Computed values

B2 ScMg (Pm-3m) by DFT-LDA → volume 21.6 Å³ per atom
RuAsP (Pmn21), -2.25% uniaxial strain along [001] by PET-MAD-S 1.6+D3(BJ) (machine-learned potential) → volume 15.2 Å³ per atom
wurtzite aluminum monophosphide, at 3 GPa by GW (G0W0 from PBE) → calculated smallest direct gap 3.426 eV; vs experiment: AlP (cubic, F-43m) at ambient pressure: smallest direct gap 3.6 eV (4.2 K, at Γ point)
MgZn2SSe2 (P3m1), on the lattice of CdZn2SSe2 by r²SCAN → lowest optical phonon at the zone centre (negative if imaginary) 51.13 cm⁻¹, mean electronic relative permittivity 5.396, long-wavelength refractive index (mean over directions) 2.323, birefringence (extraordinary less ordinary index) -0.068
orthorhombic ThAu (Cmcm, No. 63) by GGA-PBEsol → transverse speed of sound in a polycrystal 1.339 km/s, elastic Debye temperature 153.9 K
orthorhombic InGaAlP$_{3}$ (Imm2, No. 44), +3% biaxial strain in the (001) plane, other dimensions held by MACE-MPA-0 (machine-learned potential) → energy relative to the unstrained cell 21.95 meV/atom, mean in-plane stress, positive in tension 4.814 GPa
tetragonal Sc$_{2}$CuZnSi$_{4}$ (P$\bar{4}$m2, No. 115) by GGA-PBEsol → density of states within about 0.2 eV of the Fermi level 0.442 states/eV per atom
hexagonal ZnCuSi (P$\bar{6}$2m, No. 189) by SevenNet-0 (machine-learned potential) → bulk modulus 113 GPa
orthorhombic ordered Si$_{0.5}$Sn$_{0.5}$ (Pmma, No. 51), -2.4% biaxial strain in the (001) plane by optB86b-vdW (remark: doubtful) → lowest optical phonon at the zone centre (negative if imaginary) 12.63 cm⁻¹
orthorhombic PdNiGeSi (Pmn2$_{1}$, No. 31), +1% biaxial strain in the (100) plane by r²SCAN → volume 14.1 Å³ per atom
monoclinic HfZrTi$_{2}$Si$_{8}$ (Cm, No. 8) by AM05 → density of states within about 0.4 eV of the Fermi level 0.280 states/eV per atom
orthorhombic ordered Si$_{0.75}$Ge$_{0.25}$O$_{2}$ (Pmmm, No. 47), +1% uniaxial strain along [100] by GGA-PBEsol → electron effective mass 0.41 electron masses